DFT results

Within BEEF-vdW, the (101) surface of UCuSb2 (space group P4/nmm) (7.8 Å film) (remark: doubtful: it includes the strain energy of another functional's geometry) is found to have a surface formation energy of 0.84 J/m2.
Within PBEsol, Ga2TaSr3O9 (space group P-3m1) is found to have a D(E) averaged from about 0.4 eV below to about 0.4 eV above EF of 0.448 states/eV per atom.
A neutral Fe-on-Pd antisite defect (FePd) in Pd3Fe (space group P6_3/mmc) (24 atoms per supercell) was studied in HISS (remark: doubtful: the cells may be in different spin or electronic states, so their differences needn't come from the stated change), where its D(E) averaged from about 0.4 eV below to about 0.4 eV above EF equals 0.323 states/eV per atom, its spin polarization near the Fermi level equals -34.53 %, its net magnetic moment of the simulation cell (spin only) equals 26.99 μ_B and its maximum site-projected spin moment equals 3.660 μ_B.
Within HISS, the (100) surface of SrMg2Ag4 (space group I4/mmm) (7.2 Å film) is found to have a theoretical band-gap energy of 0.00 eV.